Computed values

## K2VW3O12 [C2/m]
r2SCAN+U results
ΔE to next VB (same spin): 1.60 eV

## Mg6NiCoO8 [P4/mmm]
r2SCAN+U results
ΔE to next VB (same spin): 0.07 eV

## Rb2CaNiF6 [Fm-3m]
r2SCAN+U results
ΔE to next VB (same spin): 0.00 eV

## Gd6IrO12 [R-3]
DFT-r2SCAN results
ΔE to next VB (same spin): 0.00 eV

## spinel zinc iron oxide [Fd-3m]
r2SCAN+U results
ΔE to next VB (same spin): 0.00 eV

## Ce2AcUO8 [Pmmm]
r2SCAN+U results
ΔE to next VB (same spin): 1.04 eV

## Sr2(O2)Br3 [C2/m]
r2SCAN+rVV10 results
ΔE to next VB (same spin): 0.33 eV

## K3Ce2YS6 [C2/m]
r2SCAN+rVV10 results
ΔE to next VB (same spin): 0.00 eV
splitting between the highest spin-up and highest spin-down valence states: 2.06 eV

## InPuCl4 [C2/c]
r2SCAN+rVV10 results
ΔE to next VB (same spin): 0.00 eV
splitting between the highest spin-up and highest spin-down valence states: 0.75 eV

## K5USe5 [C2/m]
r2SCAN+rVV10 results
ΔE to next VB (same spin): 0.00 eV

## elpasolite Cs2NaYbBr6
r2SCAN+rVV10 results
ΔE to next VB (same spin): 0.00 eV

## Gd2PoS2 [P-3m1]
r2SCAN+rVV10 results
ΔE to next VB (same spin): 0.00 eV